* CoSi35C36 (P3m1): r²SCAN density 3.28 g/cm³, energy above competing phases 58 meV/atom, cohesive energy 6.38 eV/atom, states at Fermi level 0.04 per eV per atom
* SrCd (Pm-3m): r²SCAN density 5.04 g/cm³, energy above competing phases -14 meV/atom, cohesive energy 1.77 eV/atom, states at Fermi level 0.69 per eV per atom
* CrNi$_{27}$Si$_{26}$ (Pm$\bar{3}$m), without spin polarization: r²SCAN density 6.64 g/cm³, cohesive energy 4.89 eV/atom, states at Fermi level 0.425 per eV per atom
* Bi3O3S (R-3): r²SCAN density 8.31 g/cm³, energy above competing phases 124 meV/atom, cohesive energy 3.54 eV/atom, states at Fermi level 0.25 per eV per atom
* CrAs (P63/mmc): r²SCAN density 6.31 g/cm³, energy above competing phases -107 meV/atom, cohesive energy 3.58 eV/atom, states at Fermi level 0.32 per eV per atom; vs experiment: CrAs (B31 (MnP type), Pnma): density 6.81 g/cm³
* Mn$_{5}$V$_{4}$O$_{12}$ (C2/c): r²SCAN+U density 4.76 g/cm³, energy above competing phases 10 meV/atom
* InGeTe3 (P-31m): rev-vdW-DF2 density 5.93 g/cm³, energy above competing phases 12 meV/atom
* HfCuGe$_{2}$ (P4/nmm): r²SCAN+rVV10 density 10.07 g/cm³, energy above competing phases -15 meV/atom, cohesive energy 5.18 eV/atom, states at Fermi level 0.37 per eV per atom
* Cu$_{23}$MnO$_{24}$ (P$\bar{1}$): r²SCAN+U density 6.10 g/cm³, energy above competing phases 24 meV/atom
* LiMo6S8 (R-3): r²SCAN density 5.10 g/cm³, energy above competing phases 28 meV/atom, cohesive energy 4.82 eV/atom, states at Fermi level 0.52 per eV per atom
* VCrGeC (P$\bar{3}$m1), without spin polarization: r²SCAN density 6.85 g/cm³, cohesive energy 5.14 eV/atom, states at Fermi level 0.812 per eV per atom
* Y2CS (R-3m): r²SCAN density 4.83 g/cm³, energy above competing phases -46 meV/atom, cohesive energy 6.24 eV/atom